{"formula": "Y3AlN", "sg": "Pm-3m", "xc": "r²SCAN", "incompressibility [GPa]": 94}
{"formula": "LiNi2Au9", "sg": "P-3m1", "xc": "HSE06", "incompressibility [GPa]": 139}
{"formula": "SrAg2Se2", "sg": "P-3m1", "xc": "PBEsol", "incompressibility [GPa]": 57}
{"formula": "Pb5S4Te", "sg": "R-3m", "xc": "PET-OMat-S (machine-learned potential)", "incompressibility [GPa]": 47}
{"formula": "BaZn2GaSn", "sg": "I4mm", "xc": "PBEsol", "incompressibility [GPa]": 53}
{"formula": "Ta2Ti3C2N3", "sg": "P3m1", "xc": "SevenNet-l3i5 (machine-learned potential)", "incompressibility [GPa]": 262}
{"formula": "Sr4Zn", "sg": "I4/mmm", "xc": "PET-OMAD-S (machine-learned potential)", "incompressibility [GPa]": 15}
{"formula": "Li6SbAs", "sg": "P4/nmm", "case": "periodic 2/2 multilayer", "xc": "PET-MAD-S 1.6+D3(BJ) (machine-learned potential)", "incompressibility [GPa]": 38}
{"formula": "Cs2Ag2TiSe4", "sg": "C222", "xc": "PBEsol", "incompressibility [GPa]": 25}
{"formula": "HfAu3", "sg": "I4/mmm", "xc": "MACE-MPA-0 (machine-learned potential)", "incompressibility [GPa]": 150}
{"formula": "Na2YAgI6", "sg": "R3", "xc": "r²SCAN", "incompressibility [GPa]": 12}
{"formula": "Hf3MoC4", "sg": "Cmmm", "xc": "PBEsol", "incompressibility [GPa]": 276}